Crystal & Symmetry & Functional & Result \\
\hline
ThCo2Sn2 & P4/nmm & r2SCAN & plasma frequency 2.01 eV; Fermi-surface rms average of v_F 2.37 ×10⁵ m/s; ρ_0λ product 31.7 ×10⁻¹⁶ Ω m²; lowest plasma frequency ω_p 1.82 eV; Drude plasma energy (maximum over directions) 2.11 eV; best-axis ρλ 30.5 ×10⁻¹⁶ Ω m² \\
Sc3InS & Pnma & r2SCAN & plasma frequency 2.15 eV; Fermi-surface rms average of v_F 2.54 ×10⁵ m/s; ρ_0λ product 31.1 ×10⁻¹⁶ Ω m²; lowest plasma frequency ω_p 0.87 eV; Drude plasma energy (maximum over directions) 3.39 eV; best-axis ρλ 14.0 ×10⁻¹⁶ Ω m² \\
Sr2Cu2SbP & P-6m2 & r2SCAN & plasma frequency 0.92 eV; Fermi-surface rms average of v_F 2.64 ×10⁵ m/s; ρ_0λ product 183 ×10⁻¹⁶ Ω m²; lowest plasma frequency ω_p 0.36 eV; Drude plasma energy (maximum over directions) 1.10 eV; best-axis ρλ 134 ×10⁻¹⁶ Ω m² \\
Co2IrPd & P4/mmm & r2SCAN & plasma frequency 6.35 eV; Fermi-surface rms average of v_F 5.23 ×10⁵ m/s; ρ_0λ product 7.53 ×10⁻¹⁶ Ω m²; lowest plasma frequency ω_p 5.32 eV; Drude plasma energy (maximum over directions) 6.81 eV; best-axis ρλ 6.37 ×10⁻¹⁶ Ω m² \\
MoRuRhIr & Pmmm & r2SCAN & plasma frequency 6.13 eV; Fermi-surface rms average of v_F 6.08 ×10⁵ m/s; ρ_0λ product 8.76 ×10⁻¹⁶ Ω m²; lowest plasma frequency ω_p 5.93 eV; Drude plasma energy (maximum over directions) 6.45 eV; best-axis ρλ 8.12 ×10⁻¹⁶ Ω m² \\
Ni4Rh3 & I4/mmm & r2SCAN & plasma frequency 6.36 eV; Fermi-surface rms average of v_F 4.39 ×10⁵ m/s; ρ_0λ product 5.98 ×10⁻¹⁶ Ω m²; lowest plasma frequency ω_p 5.01 eV; Drude plasma energy (maximum over directions) 6.94 eV; best-axis ρλ 4.96 ×10⁻¹⁶ Ω m² \\
Sr4AgAuN2 & Amm2 & r2SCAN & plasma frequency 0.58 eV; Fermi-surface rms average of v_F 3.11 ×10⁵ m/s; ρ_0λ product 516 ×10⁻¹⁶ Ω m²; lowest plasma frequency ω_p 0.09 eV; Drude plasma energy (maximum over directions) 0.81 eV; best-axis ρλ 281 ×10⁻¹⁶ Ω m² \\
Nb4GaSiC2 & P-6m2 & r2SCAN & plasma frequency 3.73 eV; Fermi-surface rms average of v_F 4.89 ×10⁵ m/s; ρ_0λ product 19.1 ×10⁻¹⁶ Ω m²; lowest plasma frequency ω_p 2.44 eV; Drude plasma energy (maximum over directions) 4.22 eV; best-axis ρλ 15.1 ×10⁻¹⁶ Ω m² \\
Ba2SrGa2Sn2 & Immm & r2SCAN & plasma frequency 2.13 eV; Fermi-surface rms average of v_F 4.56 ×10⁵ m/s; ρ_0λ product 50.9 ×10⁻¹⁶ Ω m²; lowest plasma frequency ω_p 0.91 eV; Drude plasma energy (maximum over directions) 2.91 eV; best-axis ρλ 28.1 ×10⁻¹⁶ Ω m² \\
ScTiCu4 & P4/mmm & r2SCAN & plasma frequency 3.14 eV; Fermi-surface rms average of v_F 4.68 ×10⁵ m/s; ρ_0λ product 24.4 ×10⁻¹⁶ Ω m²; lowest plasma frequency ω_p 1.41 eV; Drude plasma energy (maximum over directions) 3.71 eV; best-axis ρλ 17.7 ×10⁻¹⁶ Ω m² \\
TmCo3B2 & P6/mmm & r2SCAN & plasma frequency 3.49 eV; Fermi-surface rms average of v_F 3.79 ×10⁵ m/s; ρ_0λ product 16.9 ×10⁻¹⁶ Ω m²; lowest plasma frequency ω_p 2.70 eV; Drude plasma energy (maximum over directions) 4.70 eV; best-axis ρλ 10.0 ×10⁻¹⁶ Ω m² \\
MoPd12Zn3 & P4/mmm & r2SCAN & plasma frequency 3.36 eV; Fermi-surface rms average of v_F 2.98 ×10⁵ m/s; ρ_0λ product 16.0 ×10⁻¹⁶ Ω m²; lowest plasma frequency ω_p 1.94 eV; Drude plasma energy (maximum over directions) 3.88 eV; best-axis ρλ 12.7 ×10⁻¹⁶ Ω m² \\
Pd2Zn6Al & C2/m & r2SCAN & plasma frequency 6.43 eV; Fermi-surface rms average of v_F 8.87 ×10⁵ m/s; ρ_0λ product 11.7 ×10⁻¹⁶ Ω m²; lowest plasma frequency ω_p 6.03 eV; Drude plasma energy (maximum over directions) 6.77 eV; best-axis ρλ 10.9 ×10⁻¹⁶ Ω m² \\
rhombohedral CaC6 & - & r2SCAN & plasma frequency 6.04 eV; Fermi-surface rms average of v_F 8.49 ×10⁵ m/s; ρ_0λ product 11.8 ×10⁻¹⁶ Ω m²; lowest plasma frequency ω_p 3.39 eV; Drude plasma energy (maximum over directions) 7.00 eV; best-axis ρλ 8.99 ×10⁻¹⁶ Ω m² \\
Ti2PtC & R-3m & r2SCAN & plasma frequency 4.17 eV; Fermi-surface rms average of v_F 3.87 ×10⁵ m/s; ρ_0λ product 11.5 ×10⁻¹⁶ Ω m²; lowest plasma frequency ω_p 2.15 eV; Drude plasma energy (maximum over directions) 4.88 eV; best-axis ρλ 8.59 ×10⁻¹⁶ Ω m² \\
Y3AsTe2 & C2/m & r2SCAN+rVV10 & plasma frequency 3.57 eV; Fermi-surface rms average of v_F 5.73 ×10⁵ m/s; ρ_0λ product 22.9 ×10⁻¹⁶ Ω m²; lowest plasma frequency ω_p 2.94 eV; Drude plasma energy (maximum over directions) 3.90 eV; best-axis ρλ 19.3 ×10⁻¹⁶ Ω m² \\
Ba2Mg5Ag4 & Fmmm & r2SCAN & plasma frequency 3.72 eV; Fermi-surface rms average of v_F 5.76 ×10⁵ m/s; ρ_0λ product 21.9 ×10⁻¹⁶ Ω m²; lowest plasma frequency ω_p 3.48 eV; Drude plasma energy (maximum over directions) 3.96 eV; best-axis ρλ 19.6 ×10⁻¹⁶ Ω m² \\
pyrite-type CuS2 & - & r2SCAN+rVV10 & plasma frequency 4.34 eV; Fermi-surface rms average of v_F 4.83 ×10⁵ m/s; ρ_0λ product 12.9 ×10⁻¹⁶ Ω m² \\
HfCuGa5 & P4/mmm & r2SCAN & plasma frequency 6.34 eV; Fermi-surface rms average of v_F 9.67 ×10⁵ m/s; ρ_0λ product 12.4 ×10⁻¹⁶ Ω m²; lowest plasma frequency ω_p 5.89 eV; Drude plasma energy (maximum over directions) 6.56 eV; best-axis ρλ 12.2 ×10⁻¹⁶ Ω m² \\
BaGa12Ge4 & Im-3 & r2SCAN & plasma frequency 3.34 eV; Fermi-surface rms average of v_F 5.30 ×10⁵ m/s; ρ_0λ product 24.5 ×10⁻¹⁶ Ω m² \\
SrCa2Pd8Pt & R-3m & r2SCAN & plasma frequency 2.97 eV; Fermi-surface rms average of v_F 3.00 ×10⁵ m/s; ρ_0λ product 19.2 ×10⁻¹⁶ Ω m²; lowest plasma frequency ω_p 2.28 eV; Drude plasma energy (maximum over directions) 3.26 eV; best-axis ρλ 15.6 ×10⁻¹⁶ Ω m² \\
BaCoGa2 & Cmcm & r2SCAN & plasma frequency 2.89 eV; Fermi-surface rms average of v_F 3.95 ×10⁵ m/s; ρ_0λ product 24.9 ×10⁻¹⁶ Ω m²; lowest plasma frequency ω_p 2.00 eV; Drude plasma energy (maximum over directions) 4.08 eV; best-axis ρλ 13.2 ×10⁻¹⁶ Ω m² \\
CdP3 & Pmmn & r2SCAN & plasma frequency 4.14 eV; Fermi-surface rms average of v_F 12.5 ×10⁵ m/s; ρ_0λ product 37.5 ×10⁻¹⁶ Ω m²; lowest plasma frequency ω_p 0.33 eV; Drude plasma energy (maximum over directions) 7.14 eV; best-axis ρλ 12.7 ×10⁻¹⁶ Ω m² \\
CaZn5Ga7 & Imm2 & r2SCAN & plasma frequency 6.52 eV; Fermi-surface rms average of v_F 9.67 ×10⁵ m/s; ρ_0λ product 11.8 ×10⁻¹⁶ Ω m²; lowest plasma frequency ω_p 6.12 eV; Drude plasma energy (maximum over directions) 6.86 eV; best-axis ρλ 11.0 ×10⁻¹⁶ Ω m² \\